DFT results

Within DFT (LDA), AlAgMg2S4 (space group I-42m) is found to have a hole eff. mass (directional harmonic avg.) of 1.800 mₑ.
ZnCa2 (space group I4/mcm) was studied in r²SCAN+rVV10 (remark: doubtful), where its electronic density of states near the Fermi level (within about 0.4 eV) equals 0.800 states/eV per atom.
Within SevenNet-l3i5 (machine-learned potential), Y2ScInO (space group P4/mmm) is found to have a lowest optical phonon frequency at Γ (imaginary shown as negative) of 48.88 cm-1.
spinel Ga2CdO4 (space group Fd-3m) was studied in DFT (r2SCAN), where its volume per atom equals 11 Å3/atom.